First-principles data

r²SCAN+rVV10 predicts that Ag$_5$AlS$_4$ in #9 has a density of 5.88 g/cm³, an energy above competing phases of 52 meV/atom and a cohesive energy of 3.57 eV/atom.